Simulation summary

As₂Te₃, nanosheet by WC => m_h* (harmonic average over directions) 0.246 m_0
Zn₂NCl (P3m1, No. 156) by rSCAN (remark: doubtful: the gap is so narrow that the bands may be inverted) => m_h* (harmonic average over directions) 0.180 m_0
BeSc2P2S (P-6m2) by SCAN => m_h* (harmonic average over directions) 0.433 m_0
PbSb2O6 (P-31m), +2.4% biaxial strain in the (10-10) plane by r2SCAN => m_h* (harmonic average over directions) 0.690 m_0, strain-induced change in total energy 8.563 meV/atom, average in-plane stress (σ_xx + σ_yy)/2 (tensile > 0) 3.798 GPa
TiSiO₄ (I4₁md, No. 109) by PBEsol+U => m_h* (harmonic average over directions) 1.586 m_0
CsRbPtCl₆ (F-43m, No. 216), P = 8 GPa by PBEsol => m_h* (harmonic average over directions) 2.248 m_0
ordered Sn₀.₂₅Ge₀.₂₅Si₀.₅O₂ (C2, No. 5) by PBE => m_h* (harmonic average over directions) 3.663 m_0
ordered In₀.₅Ga₀.₅N (P3m1, No. 156) by PBE => m_h* (harmonic average over directions) 0.199 m_0
CsRbHfI₆ (F-43m, No. 216) by PBEsol (remark: doubtful) => m_h* (harmonic average over directions) 0.777 m_0
ordered Na₀.₅Li₀.₅NbO₃ (R3, No. 146), (11-20) biaxial strain, ε = +2% by PBEsol (remark: doubtful) => m_h* (harmonic average over directions) 3.388 m_0
Ba₃HfTi₂O₉ (Pmm2, No. 25), ε_[010] = +0.8%, uniaxial by PBEsol (remark: doubtful) => m_h* (harmonic average over directions) 1.216 m_0
ordered InSe₀.₂₅S₀.₇₅ (P3m1, No. 156) by LDA => m_h* (harmonic average over directions) 0.155 m_0